First-principles data

When CdGaCl3 [Pnma] is calculated with r2SCAN+rVV10, the mean Bader charge (Cd) is 1.21 e, the mean Bader charge (Ga) is 0.75 e and the mean Bader charge (Cl) is -0.65 e.
We ran r2SCAN on Mg4PdSn3 [P4/mmm] and found that its mean Bader charge (Mg) is 1.51 e, its mean Bader charge (Pd) is -1.98 e and its mean Bader charge (Sn) is -1.36 e.